WC predicts that barium copper sulfur fluoride (BaCuSF) (P4/nmm, #129) has a lowest optical phonon at the zone centre (negative if imaginary) of 75.16 cm⁻¹.
DFT-PBE gives WMoIrPt (Pmm2) a lowest optical phonon at the zone centre (negative if imaginary) of 104.0 cm⁻¹.
MACE-MPA-0 (machine-learned potential) predicts that In₂SbAs (P4̄m2, #115) (uniaxially strained by -1.5% along [001]) has a lowest optical phonon at the zone centre (negative if imaginary) of 40.74 cm⁻¹.
AM05+U predicts that sulvanite copper niobium sulfide has a lowest optical phonon at the zone centre (negative if imaginary) of 93.09 cm⁻¹.
DFT-PBEsol predicts that YSc2Al3N6 (C2/m) (-1% biaxial strain in the (001) plane) has a lowest optical phonon at the zone centre (negative if imaginary) of -84.25 cm⁻¹, a mean electronic relative permittivity of 8.078 and a long-wavelength refractive index (mean over directions) of 2.842.
PET-OMat-S (machine-learned potential) gives a sheet of bismuth bromide (BiBr₃) a lowest optical phonon at the zone centre (negative if imaginary) of 29.18 cm⁻¹.
PET-OMat-S (machine-learned potential) predicts that β-LiRhO₂ has a lowest optical phonon at the zone centre (negative if imaginary) of 111.5 cm⁻¹.
GFN1-xTB (tight binding) predicts that a sheet of NbSSe (under an in-plane biaxial strain of +1.5%) has a lowest optical phonon at the zone centre (negative if imaginary) of 135.4 cm⁻¹.
PET-MAD-S 1.6 (machine-learned potential) predicts that Nb2Mo2GeSi7 (P4mm) has a lowest optical phonon at the zone centre (negative if imaginary) of 104.5 cm⁻¹.
PET-OMAD-S (machine-learned potential) gives WMoO6 (Imma) a lowest optical phonon at the zone centre (negative if imaginary) of -234.3 cm⁻¹.
MACE-MPA-0 (machine-learned potential) predicts that gallium phosphide (GaP) (R3̄m, #166) has a lowest optical phonon at the zone centre (negative if imaginary) of 77.24 cm⁻¹.
Tersoff (force field) gives CSi₃ (P3m1, #156) (+1% [0001] uniaxial strain, lateral dimensions fixed) a lowest optical phonon at the zone centre (negative if imaginary) of 202.8 cm⁻¹.
PET-OMAD-S (machine-learned potential) predicts that LuInN2 (P3m1) has a lowest optical phonon at the zone centre (negative if imaginary) of 85.77 cm⁻¹.
PET-MAD-S 1.6 (machine-learned potential) predicts that SnPb₂C₃ (Imm2, #44) has a lowest optical phonon at the zone centre (negative if imaginary) of 78.36 cm⁻¹.
SevenNet-l3i5 (machine-learned potential) predicts that SrAl₂SnO₆ (P4/mmm, #123) has a lowest optical phonon at the zone centre (negative if imaginary) of -229.5 cm⁻¹.
MACE-MPA-0+D3(BJ) (machine-learned potential) gives MgCd2HgTe4 (Cm) a lowest optical phonon at the zone centre (negative if imaginary) of 20.14 cm⁻¹.
DFT-r2SCAN gives magnesium antimonide (Mg₃Sb₂) (P3̄m1, #164) (-1.5% isotropic strain within the (0001) plane) a lowest optical phonon at the zone centre (negative if imaginary) of 80.40 cm⁻¹.
DFT-r2SCAN predicts that Ba₂GaTaO₆ (P4/mmm, #123) (+2.4% (100) biaxial strain, out-of-plane dimension fixed) has a lowest optical phonon at the zone centre (negative if imaginary) of -125.6 cm⁻¹.
DFT-r2SCAN gives ZrSiC₂ (P3m1, #156) (+1.6% isotropic strain within the (0001) plane) a lowest optical phonon at the zone centre (negative if imaginary) of 16.92 cm⁻¹, a mean electronic relative permittivity of 12.43 and a long-wavelength refractive index (mean over directions) of 3.525.
MACE-MPA-0+D3(BJ) (machine-learned potential) gives Hf₂SSe₃ (P3m1, #156) a lowest optical phonon at the zone centre (negative if imaginary) of 23.26 cm⁻¹.
CHGNet 0.3.0 (machine-learned potential) gives hcp cadmium (P6₃/mmc, #194) (-1.5% isotropic strain within the (101̄0) plane) a lowest optical phonon at the zone centre (negative if imaginary) of 12.55 cm⁻¹.
DFT-PBE gives nickel disilicide (NiSi₂) (Fm3̄m, #225) a lowest optical phonon at the zone centre (negative if imaginary) of 297.4 cm⁻¹.
MACE-MPA-0 (machine-learned potential) predicts that Mn₂Fe₃ (C2/m, #12) has a lowest optical phonon at the zone centre (negative if imaginary) of 96.65 cm⁻¹.
DFT-PBE gives GaBP2 (R3m) (+2% biaxial strain in the (0001) plane) a lowest optical phonon at the zone centre (negative if imaginary) of 129.3 cm⁻¹.
DFT-PBEsol gives HfZrTi2O8 (Cmm2) (-1% uniaxial strain along [100]) a lowest optical phonon at the zone centre (negative if imaginary) of -32.47 cm⁻¹.
GFN1-xTB (tight binding) predicts that hcp platinum (remark: doubtful: it relaxed to a cell whose proportions differ from the given one's by over 8%) has a lowest optical phonon at the zone centre (negative if imaginary) of 13.68 cm⁻¹.
DFT-PBE gives β-sodium disulfide (+1% [0001] uniaxial strain, lateral dimensions fixed) a lowest optical phonon at the zone centre (negative if imaginary) of 63.67 cm⁻¹.
DFT-PBE gives AlInGa₂O₆ (P3̄m1, #164) a lowest optical phonon at the zone centre (negative if imaginary) of 94.32 cm⁻¹.
MACE-MPA-0 (machine-learned potential) gives SrPbZrTiO₆ (P4mm, #99) a lowest optical phonon at the zone centre (negative if imaginary) of -65.75 cm⁻¹.
CHGNet 0.3.0 (machine-learned potential) gives BaSrCrO₃ (Imm2, #44) (remark: not the ground state; doubtful: it relaxed to a cell whose proportions differ from the given one's by over 8%) a lowest optical phonon at the zone centre (negative if imaginary) of 64.70 cm⁻¹.
PET-OMat-S+D3(BJ) (machine-learned potential) gives Ga₂TeSe (P6̄m2, #187) (under 2 GPa pressure) a lowest optical phonon at the zone centre (negative if imaginary) of 26.11 cm⁻¹.
SevenNet-l3i5 (machine-learned potential) predicts that lead titanate (PbTiO₃) (Amm2, #38) (+0.75% isotropic strain within the (001) plane) has a lowest optical phonon at the zone centre (negative if imaginary) of 53.41 cm⁻¹.